{"formula": "Li2MgNi3H9", "sg": "P-3m1", "xc": "LAK", "N(E) within ~0.4 eV of EF [states/eV per atom]": 0.136}
{"formula": "Hf2Ta3VC6", "sg": "P3m1", "case": "neutral C monovacancy (v_{C}) (site 2 of 6), supercell size: 48 atoms", "xc": "r2SCAN meta-GGA", "N(E) within ~0.4 eV of EF [states/eV per atom]": 0.293}
{"formula": "Ni2Se3", "sg": "R-3c", "xc": "DFT-LDA", "N(E) within ~0.4 eV of EF [states/eV per atom]": 0.592}
{"formula": "Ta2RuPt", "sg": "I4/mmm", "case": "neutral Ta monovacancy (V_{Ta}), supercell size: 32 atoms", "xc": "HSE06 hybrid DFT", "N(E) within ~0.4 eV of EF [states/eV per atom]": 0.549}
{"formula": "rhombohedral Sb", "xc": "v2-sregTM", "N(E) within ~0.4 eV of EF [states/eV per atom]": 0.186}
{"formula": "MoGa5", "sg": "C2/c", "case": "Zn incorporated on the Ga sublattice (Zn_{Ga}) (10-fold site), 1 of 30 replaced", "xc": "HSE06 hybrid DFT", "N(E) within ~0.4 eV of EF [states/eV per atom]": 0.199}
{"formula": "CaAu2Al", "sg": "R-3m", "case": "Sr incorporated on the Ca sublattice (Sr_{Ca}), 1 of 8 replaced", "xc": "DFT (PBEsol)", "N(E) within ~0.4 eV of EF [states/eV per atom]": 0.454}
{"formula": "WSi4C5", "sg": "R3m", "case": "Ga incorporated on the Si sublattice (Ga_{Si}) (site 4 of 4), 1 of 16 replaced", "xc": "GFN1-xTB (tight binding)", "remark": "doubtful: the cells may differ in a second way, such as a distortion that only some of them made, so their differences needn't come from the stated change", "N(E) within ~0.4 eV of EF [states/eV per atom]": 0.180}